Calculated properties

PET-MAD-S 1.6 (machine-learned potential) gives Hf8C4N (space group R-3m) a B$_{0}$ of 147 GPa. r²SCAN predicts that tetragonal Ti$_{2}$Pt$_{2}$GaSb (space group I-42d, No. 122) has a volume per atom of 18.8 Å^3/atom. GGA-PBEsol gives orthorhombic Pd$_{5}$Te (space group Cmmm, No. 65) a volume per atom of 15.6 Å^3/atom. revTPSS predicts that cubic Nb$_{4}$Co$_{4}$Si$_{3}$Ge (space group P-43m, No. 215) has an E$_{form}$ of -0.62 eV per atom.